Computed values

r²SCAN predicts that AgMgScF6 in P-31c has an electron mass (in the ab plane) of 0.68 m_e and an electron mass (along c) of 0.64 m_e.
r2SCAN+rVV10 predicts that Cs3SnPSe7 in P-1 has an electron effective mass of 1.10 electron masses.
r²SCAN gives Na2AcOsO6 in P21/c a states at Fermi level with spin-orbit coupling of 0.35 per eV per atom.
r2SCAN+rVV10 predicts that BaAcSbTe in R3m has an electrons per atom (filled shells, Ba 5p) of 6.0, a band centre from the valence band top (filled shells, Ba 5p) of -13.12 eV, an electrons per atom (filled shells, Ac 6d) of 1.9, an electrons per atom (filled shells, Ac 5f) of 0.4, a band centre from the valence band top (filled shells, Ac 5f) of -2.04 eV and an electrons per atom (filled shells, Sb 5s) of 1.6.
r²SCAN predicts that SrCuAg in I-4m2 has a nearest neighbours (Cu–Cu) of 2.38 Å, a nearest neighbours (Cu–Ag) of 2.57 Å, a nearest neighbours (Sr–Cu) of 3.29 Å and a nearest neighbours (Sr–Ag) of 3.36 Å.
r²SCAN predicts that LaAuGaAl2 in Imm2 has a nearest neighbours (Au–Al) of 2.49 Å, a nearest neighbours (Au–Ga) of 2.60 Å and a nearest neighbours (La–Al) of 3.26 Å.
HSE gives Cs2RbUF8 in I-4m2 a sizes of the largest moments within atomic spheres (U) of 0.88 μB.
r²SCAN predicts that SrCo5P3 in Cmcm has a field gradient Vzz (Sr) of 1.89 ×10²¹ V/m², a field gradient's asymmetry (Sr) of 0.60, a quadrupole coupling size (Sr) of 14.0 MHz and a highest NQR line (Sr) of 2.26 MHz.
r2SCAN+rVV10 gives RaSrSiS4 in P21/m an electron effective mass of 0.96 electron masses.
r2SCAN+U gives CsBa2Co2F11 in I-4m2 an electrons per atom (filled shells, Cs 5p) of 6.0, a band centre from the valence band top (filled shells, Cs 5p) of -4.44 eV, an electrons per atom (filled shells, Ba 5p) of 6.0, a band centre from the valence band top (filled shells, Ba 5p) of -9.13 eV, an electrons per atom (filled shells, Co 3d) of 6.6 and a band centre from the valence band top (filled shells, Co 3d) of -4.20 eV.
r2SCAN+U+rVV10 gives NaTl3VCl6 in R-3m an electrons per atom (filled shells, Tl 6s) of 1.9, a band centre from the valence band top (filled shells, Tl 6s) of -4.55 eV, an electrons per atom (filled shells, Tl 6p) of 0.7, an electrons per atom (filled shells, V 3d) of 3.6, a band centre from the valence band top (filled shells, V 3d) of -0.79 eV and an electrons per atom (filled shells, Cl 3p) of 5.5.
r2SCAN shifted to the HSE06 gap gives KPH2S4 in I222 a refractive index at 589 nm (along a) of 2.43, a refractive index at 589 nm (along b) of 2.15 and a refractive index at 589 nm (along c) of 2.04.
r²SCAN gives Rb2Np3IrO12 in R-3m a states at Fermi level with spin-orbit coupling of 0.14 per eV per atom.
r2SCAN+rVV10 predicts that Zn2P2S6 in R-3 has an energy above hull of 0.0 meV/atom, a cohesive energy of 3.42 eV/atom and a density of 3.25 g/cm³. Measurements on Zn2P2S6 (monoclinic, C2/m) find a density of 3.18 g/cm³.
r²SCAN gives PbHgF4 in I4/mcm an electron effective mass of 0.60 electron masses.
r²SCAN gives La2FeB10 in Pbam a states at the Fermi level of 0.17 per eV per atom.